Computed values

Within r2SCAN, Sr3Rh2Ga2 (Pbcm) is found to have an electrons per atom (filled shells, Rh 4d) of 8.7, a band centre from the Fermi level (filled shells, Rh 4d) of -1.94 eV, an electrons per atom (filled shells, Ga 4s) of 1.5, a band centre from the Fermi level (filled shells, Ga 4s) of -6.28 eV, an electrons per atom (filled shells, Ga 4p) of 2.6 and a band centre from the Fermi level (filled shells, Ga 4p) of -1.92 eV. Al4FeIrY2 (Amm2, no. 38) was studied in r2SCAN, where its electrons per atom (filled shells, Y 4d) equals 2.1, its band centre from the Fermi level (filled shells, Y 4d) equals -2.31 eV, its electrons per atom (filled shells, Fe 3d) equals 6.8, its band centre from the Fermi level (filled shells, Fe 3d) equals -2.30 eV, its electrons per atom (filled shells, Ir 5d) equals 8.2 and its band centre from the Fermi level (filled shells, Ir 5d) equals -3.07 eV. As2Ba2Cd (Cmc21, no. 36) was studied in r²SCAN+rVV10, where its electrons per atom (filled shells, As 4p) equals 4.8 and its band centre from the valence band top (filled shells, As 4p) equals -1.39 eV. F2I2PbRb2 (I4/mmm, no. 139) was studied in r²SCAN+rVV10, where its electrons per atom (filled shells, I 5p) equals 5.6, its band centre from the valence band top (filled shells, I 5p) equals -1.05 eV, its electrons per atom (filled shells, F 2p) equals 5.7 and its band centre from the valence band top (filled shells, F 2p) equals -3.79 eV. Within r²SCAN+rVV10, RbAg2As3Se6 (P21/c) is found to have an electrons per atom (filled shells, As 4p) of 2.9, an electrons per atom (filled shells, Se 4p) of 4.5 and a band centre from the valence band top (filled shells, Se 4p) of -2.77 eV. Within r2SCAN, ScHfTi2As2 (I4mm) is found to have an electrons per atom (filled shells, Sc 3d) of 2.0, a band centre from the Fermi level (filled shells, Sc 3d) of -2.02 eV, an electrons per atom (filled shells, Hf 5d) of 3.3, a band centre from the Fermi level (filled shells, Hf 5d) of -2.38 eV, an electrons per atom (filled shells, Ti 3d) of 3.0 and a band centre from the Fermi level (filled shells, Ti 3d) of -1.66 eV. K2FeMo2O8·2H2O (P-1, no. 2) was studied in r²SCAN+U, where its electrons per atom (filled shells, O 2p) equals 4.9, its band centre from the valence band top (filled shells, O 2p) equals -4.06 eV, its electrons per atom (filled shells, H 1s) equals 0.3 and its band centre from the valence band top (filled shells, H 1s) equals -8.55 eV. BaCuAl (Pnma) was studied in r2SCAN, where its electrons per atom (filled shells, Ba 5p) equals 5.9, its band centre from the Fermi level (filled shells, Ba 5p) equals -13.93 eV, its electrons per atom (filled shells, Cu 3d) equals 9.8, its band centre from the Fermi level (filled shells, Cu 3d) equals -3.19 eV, its electrons per atom (filled shells, Al 3p) equals 2.8 and its band centre from the Fermi level (filled shells, Al 3p) equals -2.13 eV. EuF6Na2 (Amm2, no. 38) was studied in r2SCAN, where its electrons per atom (filled shells, Eu 5d) equals 1.0, its band centre from the valence band top (filled shells, Eu 5d) equals -2.45 eV, its electrons per atom (filled shells, Eu 4f) equals 5.9, its band centre from the valence band top (filled shells, Eu 4f) equals -1.57 eV, its electrons per atom (filled shells, F 2p) equals 5.5 and its band centre from the valence band top (filled shells, F 2p) equals -1.36 eV. Within r2SCAN, TlPaTeO6 (P-31c) is found to have an electrons per atom (filled shells, Tl 6s) of 1.9, a band centre from the valence band top (filled shells, Tl 6s) of -2.23 eV, an electrons per atom (filled shells, Tl 6p) of 0.4, a band centre from the valence band top (filled shells, Tl 6p) of -2.63 eV, an electrons per atom (filled shells, Pa 6d) of 1.5 and a band centre from the valence band top (filled shells, Pa 6d) of -3.58 eV. Within r2SCAN, Ag2PSe4 (Cmcm, no. 63) is found to have an electrons per atom (filled shells, Ag 4d) of 9.8, a band centre from the Fermi level (filled shells, Ag 4d) of -3.62 eV, an electrons per atom (filled shells, P 3p) of 3.0, an electrons per atom (filled shells, Se 4p) of 4.5 and a band centre from the Fermi level (filled shells, Se 4p) of -2.62 eV. SbSc2Se (P-6m2, no. 187) was studied in r2SCAN, where its electrons per atom (filled shells, Se 4p) equals 4.8 and its band centre from the Fermi level (filled shells, Se 4p) equals -4.69 eV. CaPd2Ga (P63/mmc) was studied in r2SCAN, where its electrons per atom (filled shells, Pd 4d) equals 9.5, its band centre from the Fermi level (filled shells, Pd 4d) equals -3.17 eV, its electrons per atom (filled shells, Ga 4s) equals 1.4, its band centre from the Fermi level (filled shells, Ga 4s) equals -6.60 eV, its electrons per atom (filled shells, Ga 4p) equals 2.3 and its band centre from the Fermi level (filled shells, Ga 4p) equals -3.02 eV. BIn2Mg2Rh4 (I4/mmm, no. 139) was studied in r2SCAN, where its electrons per atom (filled shells, B 2p) equals 2.4 and its band centre from the Fermi level (filled shells, B 2p) equals -4.67 eV. Within r2SCAN, Ac2HgO4 (C2/m, no. 12) is found to have an electrons per atom (filled shells, O 2p) of 4.8 and a band centre from the valence band top (filled shells, O 2p) of -1.41 eV. Y3PtSi3 (C2/m) was studied in r2SCAN, where its electrons per atom (filled shells, Y 4d) equals 2.1, its band centre from the Fermi level (filled shells, Y 4d) equals -2.31 eV, its electrons per atom (filled shells, Pt 5d) equals 8.9, its band centre from the Fermi level (filled shells, Pt 5d) equals -4.02 eV, its electrons per atom (filled shells, Si 3p) equals 3.0 and its band centre from the Fermi level (filled shells, Si 3p) equals -3.05 eV. AuGa2NiTe4 (I-4, no. 82) was studied in r²SCAN+rVV10, where its electrons per atom (filled shells, Ni 3d) equals 8.9, its band centre from the Fermi level (filled shells, Ni 3d) equals -1.76 eV, its electrons per atom (filled shells, Au 5d) equals 9.7, its band centre from the Fermi level (filled shells, Au 5d) equals -4.31 eV, its electrons per atom (filled shells, Ga 4s) equals 1.2 and its band centre from the Fermi level (filled shells, Ga 4s) equals -7.46 eV. Within r2SCAN, AsBaO5Pd (C2/c, no. 15) is found to have an electrons per atom (filled shells, Ba 5p) of 5.9, a band centre from the valence band top (filled shells, Ba 5p) of -10.55 eV, an electrons per atom (filled shells, Pd 4d) of 8.2, a band centre from the valence band top (filled shells, Pd 4d) of -2.50 eV, an electrons per atom (filled shells, As 4s) of 0.5 and a band centre from the valence band top (filled shells, As 4s) of -8.46 eV. Within r2SCAN, Ag4RaS3 (Cmcm, no. 63) is found to have an electrons per atom (filled shells, Ag 4d) of 9.8, a band centre from the valence band top (filled shells, Ag 4d) of -4.00 eV, an electrons per atom (filled shells, S 3p) of 5.1 and a band centre from the valence band top (filled shells, S 3p) of -2.76 eV. Within r2SCAN, Li4O8Pt3 (R-3m, no. 166) is found to have an electrons per atom (filled shells, Pt 5d) of 7.7, a band centre from the valence band top (filled shells, Pt 5d) of -3.97 eV, an electrons per atom (filled shells, O 2p) of 5.0 and a band centre from the valence band top (filled shells, O 2p) of -3.90 eV. Zr4NbRu5 (P4/mmm) was studied in r2SCAN, where its electrons per atom (filled shells, Zr 4d) equals 2.9, its band centre from the Fermi level (filled shells, Zr 4d) equals -3.13 eV, its electrons per atom (filled shells, Nb 4d) equals 4.0, its band centre from the Fermi level (filled shells, Nb 4d) equals -3.45 eV, its electrons per atom (filled shells, Ru 4d) equals 7.4 and its band centre from the Fermi level (filled shells, Ru 4d) equals -3.07 eV. Mg3IrAl3Ge2 (P-62m) was studied in r2SCAN, where its electrons per atom (filled shells, Ge 4p) equals 3.7 and its band centre from the Fermi level (filled shells, Ge 4p) equals -2.79 eV. Within r2SCAN, Ge2Ni5Rh (Pbam, no. 55) is found to have an electrons per atom (filled shells, Ge 4p) of 2.9 and a band centre from the Fermi level (filled shells, Ge 4p) of -4.95 eV. C30H22Co2N4O10 (P-1, no. 2) was studied in r²SCAN+rVV10, where its electrons per atom (filled shells, C 2p) equals 2.5, its band centre from the valence band top (filled shells, C 2p) equals -5.70 eV, its electrons per atom (filled shells, O 2p) equals 4.8 and its band centre from the valence band top (filled shells, O 2p) equals -4.38 eV. Within r²SCAN+rVV10, Na5P3O10·6H2O (P-1, no. 2) is found to have an electrons per atom (filled shells, H 1s) of 0.4, a band centre from the valence band top (filled shells, H 1s) of -6.69 eV, an electrons per atom (filled shells, P 3p) of 1.1, a band centre from the valence band top (filled shells, P 3p) of -5.07 eV, an electrons per atom (filled shells, O 2p) of 5.1 and a band centre from the valence band top (filled shells, O 2p) of -2.96 eV. La2N3V2 (C2/m, no. 12) was studied in r2SCAN, where its electrons per atom (filled shells, La 5d) equals 1.9, its band centre from the Fermi level (filled shells, La 5d) equals -2.56 eV, its electrons per atom (filled shells, La 4f) equals 0.2, its band centre from the Fermi level (filled shells, La 4f) equals -2.14 eV, its electrons per atom (filled shells, V 3d) equals 3.5 and its band centre from the Fermi level (filled shells, V 3d) equals -2.40 eV. Pd3In8Ga (Pm-3m) was studied in r2SCAN, where its electrons per atom (filled shells, Pd 4d) equals 9.3, its band centre from the Fermi level (filled shells, Pd 4d) equals -3.47 eV, its electrons per atom (filled shells, In 5s) equals 1.1, its band centre from the Fermi level (filled shells, In 5s) equals -5.58 eV, its electrons per atom (filled shells, In 5p) equals 1.9 and its band centre from the Fermi level (filled shells, In 5p) equals -3.34 eV. CGa2Ru2Sr2 (C2/m, no. 12) was studied in r2SCAN, where its electrons per atom (filled shells, C 2p) equals 3.1 and its band centre from the Fermi level (filled shells, C 2p) equals -3.97 eV. Within r2SCAN, C3P3W2Zr4 (C2/c, no. 15) is found to have an electrons per atom (filled shells, Zr 4d) of 3.0, an electrons per atom (filled shells, W 5d) of 4.8, a band centre from the Fermi level (filled shells, W 5d) of -3.78 eV, an electrons per atom (filled shells, C 2p) of 3.3, a band centre from the Fermi level (filled shells, C 2p) of -4.33 eV and an electrons per atom (filled shells, P 3p) of 3.7. PPtSb (P21/c, no. 14) was studied in r2SCAN, where its electrons per atom (filled shells, Pt 5d) equals 8.7, its band centre from the Fermi level (filled shells, Pt 5d) equals -4.71 eV, its electrons per atom (filled shells, Sb 5s) equals 1.7, its band centre from the Fermi level (filled shells, Sb 5s) equals -9.89 eV, its electrons per atom (filled shells, Sb 5p) equals 3.2 and its band centre from the Fermi level (filled shells, Sb 5p) equals -4.00 eV. Within r2SCAN, KLiS5U2 (I4/mcm, no. 140) is found to have an electrons per atom (filled shells, K 3p) of 6.0, a band centre from the valence band top (filled shells, K 3p) of -13.76 eV, an electrons per atom (filled shells, U 6d) of 2.3, an electrons per atom (filled shells, U 5f) of 2.8, a band centre from the valence band top (filled shells, U 5f) of -0.83 eV and an electrons per atom (filled shells, S 3p) of 4.6. B12CaY (P4/mmm, no. 123) was studied in r2SCAN, where its electrons per atom (filled shells, Y 4d) equals 1.6, its band centre from the Fermi level (filled shells, Y 4d) equals -4.50 eV, its electrons per atom (filled shells, B 2p) equals 2.5 and its band centre from the Fermi level (filled shells, B 2p) equals -5.79 eV.